Formula & Symmetry & System & Theory & Electron effective mass m* [m0] \\
\hline
AlInS$_2$Se & Cmc2$_1$ & -1.5% biaxial strain in the (010) plane & LMBJ & 0.46 \\
Sr$_2$SiPtO$_6$ & I4/m & - & r²SCAN & 0.82 \\
Mg2Hf7O16 & R-3 & - & r²SCAN & 0.83 \\
Y2Si2O7 & P21/m & +1% biaxial strain in the (010) plane & GGA-PBEsol & 0.47 \\